First-principles data

| Crystal | Method | Remark | Singlet TS enthalpy relative to isolated reactants (T = 298 K) [kJ/mol] |
|---|---|---|---|
| protonolysis reaction Si(CH3)3(OH)(g) + H2O(g) → Si(CH3)2(OH)2(g) + CH4(g) | r2SCAN-D4//ωB97X-D3(BJ) | the same calculation in ωB97M-V missed its lab check on activation energies | 158.9 |
| the gas-phase protolysis MoO2Cl2 + CH3SH → MoO2(CH3S)Cl + HCl | PBE0-D3(BJ)//ωB97X-D3(BJ) | the same calculation in ωB97M-V missed its lab check on activation energies | 39.7 |